RPBE//r2SCAN+rVV10 gives the removal of one surface atom as GeO(g) on Ge(110) whose top Ge atoms each carry one H, after 1.5 O per nm² have adsorbed (1.36 nm^2 surface supercell) (remark: not checked against measurements; an upper bound) a removal energy (at the easiest site found, with any ligands taken from the surface) of 2.48 eV.